{"formula": "C2MnO6Tl2", "sg": "R-3", "xc": "PBE+U", "theoretical gap between occupied and unoccupied bands at the sampled k-points (may overestimate the band gap, reported as 0 below 0.1 eV) [eV]": 3.01}
{"formula": "AgCrF6Pb", "sg": "P-31c", "xc": "DFT-r2SCAN", "theoretical gap between occupied and unoccupied bands at the sampled k-points (may overestimate the band gap, reported as 0 below 0.1 eV) [eV]": 2.64}
{"formula": "DyGeMn", "sg": "Pnma", "xc": "DFT-PBE", "remark": "4f levels left out", "theoretical gap between occupied and unoccupied bands at the sampled k-points (may overestimate the band gap, reported as 0 below 0.1 eV) [eV]": 0.00}
{"formula": "Cr2NaO13Ti6", "sg": "R-3", "xc": "DFT-r2SCAN", "theoretical gap between occupied and unoccupied bands at the sampled k-points (may overestimate the band gap, reported as 0 below 0.1 eV) [eV]": 0.00}